Within DFT (r2SCAN), SrCaEr6Ir14Si14 [Pmm2] is found to have a density ρ of 11.53 g/cm^3, an energy above the convex hull of competing phases of 32 meV atom⁻¹ and a DOS(EF) of 0.34 per eV per atom.
Within r2SCAN+rVV10, Hf6TlB8Bi3 [P-6m2, no. 187] is found to have a density ρ of 12.22 g/cm^3, an energy above the convex hull of competing phases of 92 meV atom⁻¹, an E_coh per atom of 6.29 eV per atom and a DOS(EF) of 0.22 per eV per atom.
Within r2SCAN+rVV10, AgGaSe2 [P-4m2, no. 115] is found to have a density ρ of 5.70 g/cm^3, an energy above the convex hull of competing phases of 35 meV atom⁻¹ and an E_coh per atom of 3.38 eV per atom. Experiment gives AgGaSe2 (I-42d) a cohesive energy of 3.651 eV per atom (mass spectrometry). Experiment gives AgGaSe2 (chalcopyrite, I-42d) a density of 5.84 g/cm³ (X-ray).
Within hybrid DFT (HSE06), PbMo6O12 [I4/m] is found to have a density ρ of 7.28 g/cm^3.
NaPd8Se4Br8 [P-4m2, no. 115] was studied in DFT (r2SCAN), where its density ρ equals 5.54 g/cm^3, its energy above the convex hull of competing phases equals 25 meV atom⁻¹, its E_coh per atom equals 3.12 eV per atom and its DOS(EF) equals 0.28 per eV per atom.
CoMnAl2O6 [R3, no. 146] was studied in r2SCAN+U, where its density ρ equals 4.82 g/cm^3 and its energy above the convex hull of competing phases equals 66 meV atom⁻¹.
Within r2SCAN+U, Cs15Na5CoMo9O40 [P1, no. 1] is found to have a density ρ of 4.28 g/cm^3 and an energy above the convex hull of competing phases of 30 meV atom⁻¹.
Within r2SCAN+rVV10, ZnBe3Te4 [P63mc, no. 186] is found to have a density ρ of 5.26 g/cm^3, an energy above the convex hull of competing phases of 17 meV atom⁻¹ and an E_coh per atom of 3.38 eV per atom.
ScTe3 [P3m1, no. 156] was studied in r2SCAN+D4, where its density ρ equals 5.67 g/cm^3 and its DOS(EF) equals 0.158 per eV per atom.
Within DFT (PBEsol), Zr8AuAl2Pb4N4 [Pm] is found to have a density ρ of 8.70 g/cm^3, an energy above the convex hull of competing phases of 132 meV atom⁻¹ and a DOS(EF) of 0.42 per eV per atom.
KNa2Th2Mg4P4N2Cl [I4/mmm, no. 139] was studied in r2SCAN+rVV10, where its density ρ equals 4.13 g/cm^3 and its E_coh per atom equals 4.31 eV per atom.
Sr6Ag3Te8 [R-3m, no. 166] was studied in DFT (r2SCAN), where its density ρ equals 5.29 g/cm^3, its energy above the convex hull of competing phases equals 48 meV atom⁻¹, its E_coh per atom equals 3.63 eV per atom and its DOS(EF) equals 0.36 per eV per atom.
Cs16Li16Co7O29(BO3) [P1] was studied in r2SCAN+U, where its density ρ equals 4.41 g/cm^3.
Within r2SCAN+rVV10, AgAlTeS [I212121, no. 24] is found to have a density ρ of 4.85 g/cm^3, an energy above the convex hull of competing phases of 66 meV atom⁻¹ and an E_coh per atom of 3.74 eV per atom.
Zr36Au17C18P [P-6m2, no. 187] was studied in DFT (PBEsol), where its density ρ equals 9.64 g/cm^3, its energy above the convex hull of competing phases equals 93 meV atom⁻¹ and its DOS(EF) equals 0.79 per eV per atom.
CoCu4Ge [P21/m, no. 11] was studied in DFT (r2SCAN), where its density ρ equals 9.05 g/cm^3, its energy above the convex hull of competing phases equals 94 meV atom⁻¹, its E_coh per atom equals 3.97 eV per atom and its DOS(EF) equals 0.40 per eV per atom.
Within r2SCAN+rVV10, low-BaSi2O5 is found to have a density ρ of 3.83 g/cm^3, an energy above the convex hull of competing phases of -5 meV atom⁻¹ and an E_coh per atom of 6.48 eV per atom. In experiments on it, the density is 3.77 g/cm³ (sanbornite, single crystal, calculated from X-ray cell).
Within DFT (r2SCAN), Li2HgZn2SnS6 [P-4, no. 81] is found to have a density ρ of 4.18 g/cm^3, an energy above the convex hull of competing phases of 31 meV atom⁻¹ and an E_coh per atom of 3.17 eV per atom.
Within DFT (r2SCAN), Sr3(AsO4)2 [R-3m, no. 166] is found to have a density ρ of 4.96 g/cm^3, an energy above the convex hull of competing phases of -162 meV atom⁻¹ and an E_coh per atom of 5.12 eV per atom.
RbHfAsS [P4/nmm, no. 129] was studied in DFT (r2SCAN), where its density ρ equals 4.94 g/cm^3, its energy above the convex hull of competing phases equals 30 meV atom⁻¹ and its E_coh per atom equals 4.56 eV per atom.
Mg5Ta4O15 [P1, no. 1] was studied in DFT (r2SCAN), where its density ρ equals 6.84 g/cm^3 and its E_coh per atom equals 6.53 eV per atom.
Na2Ti4Nb5N11 [P-6m2, no. 187] was studied in DFT (r2SCAN), where its density ρ equals 6.10 g/cm^3, its energy above the convex hull of competing phases equals -16 meV atom⁻¹, its E_coh per atom equals 6.26 eV per atom and its DOS(EF) equals 0.05 per eV per atom.
Ti2NbN4 [P-3m1, no. 164] was studied in DFT (r2SCAN), where its density ρ equals 5.87 g/cm^3, its energy above the convex hull of competing phases equals 268 meV atom⁻¹, its E_coh per atom equals 6.28 eV per atom and its DOS(EF) equals 0.35 per eV per atom.
Within DFT (r2SCAN), Ta4Mo3S14 [R3, no. 146] is found to have a density ρ of 5.86 g/cm^3, an energy above the convex hull of competing phases of 11 meV atom⁻¹, an E_coh per atom of 5.38 eV per atom and a DOS(EF) of 0.28 per eV per atom.